With G0W0@ωB97X-D3(BJ)//ωB97X-D3(BJ), we obtain for gaseous V(NEtMe)3 (name: tris(ethylmethylamido)vanadium) (remark: not checked against measurements) an electron binding energy of occupied level 25, numbered downward from the highest with degenerate levels taken together of 23.7 eV and an electron binding energy of occupied level 26, numbered downward from the highest with degenerate levels taken together of 26.8 eV. With G0W0@ωB97X-D3(BJ)//ωB97X-D3(BJ), we obtain for gaseous MoO2(Me-amd)2 (name: bis(N,N'-dimethylacetamidinato)dioxomolybdenum) (remark: not checked against measurements) an electron binding energy of occupied level 25, numbered downward from the highest with degenerate levels taken together of 23.9 eV, an electron binding energy of occupied level 26, numbered downward from the highest with degenerate levels taken together of 26.5 eV, an electron binding energy of occupied level 27, numbered downward from the highest with degenerate levels taken together of 26.6 eV, an electron binding energy of occupied level 28, numbered downward from the highest with degenerate levels taken together of 26.6 eV and an electron binding energy of occupied level 29, numbered downward from the highest with degenerate levels taken together of 29.2 eV. Calculations on gaseous Co(iPr-amd)2 (name: bis(N,N'-diisopropylacetamidinato)cobalt) with G0W0@ωB97X-D3(BJ)//ωB97X-D3(BJ) (remark: not checked against measurements) yield an electron binding energy of occupied level 25, numbered downward from the highest with degenerate levels taken together of 13.1 eV, an electron binding energy of occupied level 26, numbered downward from the highest with degenerate levels taken together of 13.2 eV, an electron binding energy of occupied level 27, numbered downward from the highest with degenerate levels taken together of 13.4 eV, an electron binding energy of occupied level 28, numbered downward from the highest with degenerate levels taken together of 13.4 eV, an electron binding energy of occupied level 29, numbered downward from the highest with degenerate levels taken together of 13.8 eV and an electron binding energy of occupied level 30, numbered downward from the highest with degenerate levels taken together of 14.0 eV. With G0W0@ωB97X-D3(BJ)//ωB97X-D3(BJ), we obtain for gaseous Co(MeCp)H (name: hydrido(methylcyclopentadienyl)cobalt) (remark: not checked against measurements) an electron binding energy of occupied level 25, numbered downward from the highest with degenerate levels taken together of 17.0 eV, an electron binding energy of occupied level 26, numbered downward from the highest with degenerate levels taken together of 17.9 eV, an electron binding energy of occupied level 27, numbered downward from the highest with degenerate levels taken together of 18.3 eV, an electron binding energy of occupied level 28, numbered downward from the highest with degenerate levels taken together of 21.6 eV, an electron binding energy of occupied level 29, numbered downward from the highest with degenerate levels taken together of 22.7 eV and an electron binding energy of occupied level 30, numbered downward from the highest with degenerate levels taken together of 24.0 eV. Calculations on gaseous Cu(OAc)2 (name: bis(acetato)copper) with G0W0@ωB97X-D3(BJ)//ωB97X-D3(BJ) (remark: not checked against measurements) yield an electron binding energy of occupied level 25, numbered downward from the highest with degenerate levels taken together of 16.5 eV, an electron binding energy of occupied level 26, numbered downward from the highest with degenerate levels taken together of 16.7 eV, an electron binding energy of occupied level 27, numbered downward from the highest with degenerate levels taken together of 16.8 eV, an electron binding energy of occupied level 28, numbered downward from the highest with degenerate levels taken together of 17.0 eV, an electron binding energy of occupied level 29, numbered downward from the highest with degenerate levels taken together of 18.6 eV and an electron binding energy of occupied level 30, numbered downward from the highest with degenerate levels taken together of 24.5 eV. With G0W0@ωB97X-D3(BJ)//ωB97X-D3(BJ), we obtain for gaseous Rh(acac)(chd) (name: (acetylacetonato)(1,3-cyclohexadiene)rhodium) (remark: not checked against measurements) an electron binding energy of occupied level 25, numbered downward from the highest with degenerate levels taken together of 17.2 eV, an electron binding energy of occupied level 26, numbered downward from the highest with degenerate levels taken together of 17.2 eV, an electron binding energy of occupied level 27, numbered downward from the highest with degenerate levels taken together of 19.0 eV, an electron binding energy of occupied level 28, numbered downward from the highest with degenerate levels taken together of 19.6 eV, an electron binding energy of occupied level 29, numbered downward from the highest with degenerate levels taken together of 20.1 eV and an electron binding energy of occupied level 30, numbered downward from the highest with degenerate levels taken together of 22.3 eV.